DFT results

crystal; symmetry; system; method; remark; result
CoCu₂Al₂; I4/mmm; -; GGA-PBEsol; -; net spin moment 0.3 μ_B/atom
TaTiCo₃Ru₃; Pm; -; BEEF-vdW; doubtful: it includes the strain energy of another functional's geometry; formation enthalpy -0.1 eV atom⁻¹
MnPd2Sn; Fm-3m; (110) surface, 4.5 Å film; r2SCAN+rVV10; -; "average DOS within approximately ±0.2 eV of the Fermi level 0.543 states/eV per atom; spin polarization P close to the Fermi level 1.51 %; largest on-site spin moment 4.413 μB"
Zr2Ti2CrN5; I4/mmm; neutral Cr vacancy, 50-atom cell, from the pure elements; GGA-PBEsol; -; defect formation energy -0.2 eV
TiVMo₂O₆; R3; -; r2SCAN meta-GGA; doubtful; largest on-site spin moment 1.725 μB
Ge₄Si₁₁C; Pm; -; TM; -; average DOS within approximately ±0.4 eV of the Fermi level 0.073 states/eV per atom
RuPt₄Pd; P4/mmm; (110) slab, 7.7 Å thick film; GGA-PBEsol; -; electron work function 5.5 eV
lithium niobite (LiNbO₂); -; Br_O center, 1-in-16 replacement; DFT-LDA; doubtful: it includes the strain energy of another functional's geometry; substitutional energy 6.7 eV
TaW₂MoS₈; P1; -; rVV10; -; average DOS within approximately ±0.4 eV of the Fermi level 0.276 states/eV per atom
MgZrRhNi; F-43m; neutral Rh-on-Zr antisite, 32-atom cell, from the pure elements; SCAN; doubtful: it includes the strain energy of another functional's geometry; defect formation energy 2.0 eV
Ta₂TiNb₁₂; I4/m; -; r2SCAN meta-GGA; -; average volume per atom 18 Å³/atom
Y₄Zn₃In; R3̄m; Pb_In center, 1-in-4 replacement; BEEF-vdW; -; average DOS within approximately ±0.4 eV of the Fermi level 0.800 states/eV per atom